DFT results

[TASK on r2SCAN geometries] InAs (F-43m) with Sc replacing 3.12% of the In atoms (5.6×10²⁰ cm⁻³), ordered neutral dopants, r2SCAN+rVV10 lattice parameters of the pristine host, spin-orbit coupling neglected (remark: not checked against measurements): mean energy Ed − Ev of the Sc-derived d level within the conduction band = 2.47 eV, lower edge of the resonant Sc d level in the CB with respect to the VBM = 2.19 eV, top of the Sc d states in the conduction band, measured from the valence band maximum = 3.06 eV, Sc d-level filling in the conduction band = 0.0 %, Sc character of the Sc d level in the conduction band = 47 %